Q: What does r2SCAN+rVV10 give for Rh(110)/BeSiN2(010)?
A: The minimum interfacial distance is 2.04 Å and the interface dipole Δ is -0.500 eV.

Task: estimate the r2SCAN+rVV10 with HSE06 band edges result for a HfO2(010) (Pbca)/SbI3(10-11) stack.
Answer: Ev(HfO2) - Ev(SbI3) -2.66 eV and Ec(HfO2) - Ec(SbI3) 1.16 eV

Task: estimate the r2SCAN+rVV10 result for a bilayer with CH on top of PbFI.
Answer: adhesion energy 10.9 meV/Å², d_int 2.90 Å and interface dipole Δ 0.0650 eV

Task: estimate the r2SCAN+rVV10 result for KLaS2(0001)/hexagonal MoTe2(0001), lattice match 2.
Answer: work of separation 0.207 J/m^2, minimum interfacial distance 3.45 Å and interface dipole Δ -1.84 eV

Q: What does r2SCAN with hybrid band edges give for a film of Al0.8Mg0.2O1.4 on GaN (remark: a learned potential made the glass)?
A: The valence band offset (VBO, barrier for holes) is 1.39 eV.

Task: estimate the r2SCAN+rVV10 result for P42/mnm RuO2(110) on P63/mmc Ru(10-10), fit 3.
Answer: work of separation 2.85 J/m^2, minimum interfacial distance 1.82 Å and contact potential difference (CPD) 0.609 eV

Task: estimate the r2SCAN+rVV10 with HSE06 band edges result for KTbS2(10-14) contacted by LaCu2(10-10) (remark: this method failed a lab check: a barrier's change between two metals on one substrate; 4f levels left out).
Answer: φBn 0.724 eV and φBp 2.42 eV

Q: What does r2SCAN+rVV10 give for SrBiO3(010)/AlAs(100)?
A: The work of separation is 2.01 J/m^2, the minimum interfacial distance is 1.70 Å and the interface dipole Δ is -0.739 eV.

Task: estimate the r2SCAN+rVV10 result for Pnnm NiSb2(010) on Pm-3n Nb3Au(100).
Answer: work of separation 2.89 J/m^2, minimum interfacial distance 2.51 Å and contact potential difference (CPD) 0.810 eV

Q: What does r2SCAN+rVV10 give for YF3(010)/Ba2SnO4(001)?
A: The work of separation is 0.362 J/m^2, the minimum interfacial distance is 2.79 Å and the interface dipole Δ is 0.106 eV.

Task: estimate the r2SCAN+rVV10 result for KCuO2(010)/LiF(100).
Answer: work of separation 0.173 J/m^2, minimum interfacial distance 2.84 Å and interface dipole Δ -0.354 eV

Task: estimate the r2SCAN+rVV10 with HSE06 band edges result for a CrN(100)/CoCr2O4(100) stack.
Answer: Ev(CrN) - Ev(CoCr2O4) 0.972 eV and Ec(CrN) - Ec(CoCr2O4) -1.26 eV

Q: What does r2SCAN+rVV10 give for Pt(111) on NaTaO3(001) (orthorhombic perovskite structure)?
A: The metal–substrate distance is 2.01 Å.

Q: What does r2SCAN+rVV10 give for PbTi3O7(101)/CdCl2(0001), lattice match 2?
A: The work of separation is 0.320 J/m^2, the minimum interfacial distance is 2.22 Å and the interface dipole Δ is -0.435 eV.

Task: estimate the r2SCAN+rVV10 result for Bi2Te2Se(0001)/Na2Se(111).
Answer: work of separation 0.250 J/m^2, minimum interfacial distance 3.14 Å and interface dipole Δ 0.471 eV

Task: estimate the r2SCAN meta-GGA result for In on Ga2AsSb(110).
Answer: interfacial energy per unit area (γ_int) 0.308 J/m^2

Task: estimate the r2SCAN+rVV10 with HSE06 band edges result for a LaYO3(100)/PtP2(110) stack.
Answer: Ev(LaYO3) - Ev(PtP2) -2.11 eV and Ec(LaYO3) - Ec(PtP2) 2.48 eV

Task: estimate the r2SCAN+rVV10 with HSE06 band edges result for Cu2CdGeTe4(001) contacted by PtSi(100) (remark: this method failed a lab check: a barrier's change between two metals on one substrate).
Answer: φBn 0.296 eV and φBp 0.229 eV

Q: What does r2SCAN+rVV10 with HSE06 band edges give for a ZnGeO3(0001)/TlAgTe(001) stack?
A: The Ev(ZnGeO3) - Ev(TlAgTe) is -2.69 eV and the Ec(ZnGeO3) - Ec(TlAgTe) is 0.896 eV.

Task: estimate the r2SCAN+rVV10 with HSE06 band edges result for a K2SiF6(111)/rhombohedral Al2O3(0001) stack.
Answer: Ev(K2SiF6) - Ev(Al2O3) -3.61 eV and Ec(K2SiF6) - Ec(Al2O3) -1.61 eV

Task: estimate the r2SCAN+rVV10 result for AlAs(110)/PbTe(110).
Answer: work of separation 0.405 J/m^2, minimum interfacial distance 2.62 Å and interface dipole Δ 0.644 eV

Q: What does r2SCAN+rVV10 with HSE06 band edges give for Pm-3m SrZrO3(100) on P63/mmc CuScO2(11-20)?
A: The Ev(SrZrO3) - Ev(CuScO2) is -1.21 eV and the Ec(SrZrO3) - Ec(CuScO2) is -0.0138 eV.

Q: What does r2SCAN+rVV10 give for Fm-3m HfN(100) on Pnnm CaBr2(100) (remark: this method failed a lab check: work of separation)?
A: The work of separation is 0.473 J/m^2.

Q: What does r2SCAN+rVV10 with HSE06 band edges give for a Sb2Se3(100)/KYS2(10-14) stack, lattice match 2?
A: The Ev(Sb2Se3) - Ev(KYS2) is 0.0820 eV and the Ec(Sb2Se3) - Ec(KYS2) is -1.83 eV.

Task: estimate the r2SCAN+rVV10 with HSE06 band edges result for a Sr2Si(001)/NaCl(100) stack.
Answer: Ev(Sr2Si) - Ev(NaCl) 5.57 eV and Ec(Sr2Si) - Ec(NaCl) -0.322 eV

Q: What does r2SCAN+rVV10 give for Fm-3m Xe(100) on Pa-3 RuTe2(100)?
A: The work of separation is 0.241 J/m^2, the minimum interfacial distance is 3.44 Å and the interface dipole Δ is -0.705 eV.

Q: What does r2SCAN+rVV10 give for Hf(10-11)/TiN(100)?
A: The work of separation is 3.45 J/m^2, the minimum interfacial distance is 2.17 Å and the contact potential difference (CPD) is 1.26 eV.

Q: What does HSE06 with spin–orbit coupling give for Si0.34375Ge0.65625/Si0.9375Sn0.0625 on Si0.4375Ge0.5625(001)?
A: The Ec(Si0.9375Sn0.0625) - Ec(Si0.34375Ge0.65625) is -0.451 eV, the Ev(Si0.34375Ge0.65625) - Ev(Si0.9375Sn0.0625) is 0.330 eV, the calculated band gap Eg of Si0.34375Ge0.65625 is 0.941 eV and the calculated band gap Eg of Si0.9375Sn0.0625 is 0.821 eV.

Task: estimate the r2SCAN+rVV10 result for RuAl(111)/ε-GaSe(0001).
Answer: minimum interfacial distance 2.55 Å and interface dipole Δ 0.429 eV

Task: estimate the r2SCAN+rVV10 result for P-3m1 BaMg2Bi2(10-11) on C2/c LiTa3O8(010).
Answer: work of separation 0.907 J/m^2, minimum interfacial distance 2.01 Å and interface dipole Δ -0.711 eV

Q: What does r2SCAN+rVV10 with HSE06 band edges give for a LiF(100)/MoSe2(0001) stack, lattice match 2?
A: The Ev(LiF) - Ev(MoSe2) is -4.20 eV and the Ec(LiF) - Ec(MoSe2) is 6.24 eV.

Task: estimate the HSE06 with spin–orbit coupling result for the AlAsP (P fraction 0.25)–ZnCdS (Zn fraction 0.1875) heterointerface, pseudomorphic on GaAs(110).
Answer: Ev(AlAs0.75P0.25) - Ev(Zn0.1875Cd0.8125S) 0.907 eV, calculated band gap Eg of AlAs0.75P0.25 1.98 eV and calculated band gap Eg of Zn0.1875Cd0.8125S 2.23 eV